Formula, Space group, System, Functional, Result
orthorhombic GaAlAg2Mg12, Cmmm, +0.5% biaxial strain in the (001) plane, GGA-PBEsol, D(E) averaged from about 0.4 eV below to about 0.4 eV above E_F 0.383 states/eV per atom; E_strain 0.119 meV per atom; mean in-plane stress σ_∥ (positive = tensile) 0.179 GPa
C5H5FBrN, P21/m, -, PET-MAD-S 1.6+D3(BJ) (machine-learned potential), volume per atom 12.2 Å3/atom
cubic Cu4As6N12O, I-43m, at 3 GPa, r²SCAN, calculated VBM–CBM gap 0.00 eV
tetragonal PtCo2Fe, P4/mmm, -, MACE-MPA-0 (machine-learned potential), volume per atom 12.6 Å3/atom